Simulation summary

compound  space group  case  method  remark  result  measured
ordered In0.5Ga0.5P  Pmn2_1, no. 31  -  PBE+D3(BJ)  -  atomic volume 22.7 A^3/atom  -
TiAl2  I4_1/amd, no. 141  (0 0 1) surface plane, 12.1 Å film  DFT (LDA)  -  DOS at the Fermi level 0.383 states/eV per atom  -
ordered Si0.5Sn0.5  Imm2, no. 44  neutral Si_Sn (site 2 of 3), 30-atom cell, Si-rich  vdW-DF-C09  doubtful: it includes the strain energy of another functional's geometry  defect formation energy 0.16 eV  -
ordered NiGe0.5Si0.5  Pmm2, no. 25  (1 1 0) surface plane, 4.6 Å film  RPBE  -  work function 4.63 eV  -
3C-SiC  F-43m, no. 216  (1 1 0) surface plane, 6.2 Å film, hydrogen-capped  PET-MAD-S 1.6 (machine-learned potential)  -  excess energy per unit surface area vs. the bulk and free H2 molecules 0.072 J/m^2  -
Ti2CN  P4/mmm  (110) surface, 10.6 Å film  DFT (PBE)  doubtful: it includes the strain energy of another functional's geometry  surface energy σ 1.37 J/m^2  -
monoclinic ZrO2  -  (0 0 1) surface plane, 5.3 Å film  DFT (PBEsol)  -  VBM depth below vacuum 7.09 eV  -
ordered Hf0.5Ti0.5Si  P2_1/m, no. 11  (0 1 0) surface plane, 9.2 Å film  DFT (PBEsol)  -  N(E) within ~0.2 eV of EF 0.477 states/eV per atom  -
KLiAgI3  Pmm2, no. 25  neutral K_Ag, 24-atom cell, from the pure elements  DFT (LDA)  -  defect formation energy -2.45 eV  -
CsRbSnBr6  F-43m, no. 216  (1 1 0) surface plane, 15.7 Å film  DFT (PBE)  -  calculated bandgap 1.49 eV  -
FeGa2S4  P-3m1, no. 164  free-standing 2D crystal, 2 layers  DFT (r2SCAN)  -  VBM depth below vacuum 4.51 eV  -
MoSSe  Pm, no. 6  -  DFT (LDA)  -  atomic volume 18.3 A^3/atom  -
Na4MnN2S  P4/mmm  neutral Na vacancy (10-fold site), 32-atom cell, from the pure elements  DFT (LDA)  doubtful: it includes the strain energy of another functional's geometry  defect formation energy 0.64 eV  -
epsilon-Hf3N2  -  W_Hf (3-fold site), 1 in 21  optB88-vdW  -  N(E) within ~0.4 eV of EF 0.341 states/eV per atom  -
rock salt AgI  -  (1 1 0) surface plane, 8.5 Å film  DFT (PBEsol)  -  VBM depth below vacuum 5.20 eV  -
CeCuSb2  P4/nmm  -  DFT (PBEsol)  -  net magnetic moment μ 0.11 μB/atom  -
HfTiN2Cl2  Pmm2  sheet, 1 layer  rev-vdW-DF2  doubtful  electron affinity 5.15 eV  -
ordered Ba0.25Sr0.75ZrO3  Im-3m, no. 229  -  DFT (PBE)  -  conduction-band effective mass 0.51 mₑ  -
SnGeSiN4  Pm  neutral Sn vacancy (site 1 of 2), 28-atom cell  DFT (PBE)  -  total spin magnetic moment of the cell 4 Bohr magnetons; maximum site-projected spin moment 0.684 Bohr magnetons  -
La2FeAlO6  R-3, no. 148  neutral V_Al, 40-atom cell  r2SCAN+rVV10  not the ground state  total spin magnetic moment of the cell 17 Bohr magnetons; maximum site-projected spin moment 3.938 Bohr magnetons  -
MgZn5O6  Cm, no. 8  Ag_Zn (site 5 of 5), 1 in 15  DFT (PBE)  -  total spin magnetic moment of the cell 1 Bohr magnetons; maximum site-projected spin moment 0.249 Bohr magnetons  -
Al4SiO8  C2/m, no. 12  (0 0 1) surface plane, 7.4 Å film  DFT (LDA)  -  calculated bandgap 2.31 eV  bulk Al4SiO8 (mullite, Pbam): band gap = 7.7 eV (single crystal, electron energy loss)
ordered GaSe0.5S0.5  P-3m1, no. 164  free-standing 2D crystal, 1 layer  HSE06@PBE  -  calculated min. direct gap 3.242 eV  -
gray As  R-3m  Bi substituting for As, 1 in 32  PBE+D3(BJ)  doubtful: it includes the strain energy of another functional's geometry  energy of substitution 0.37 eV  -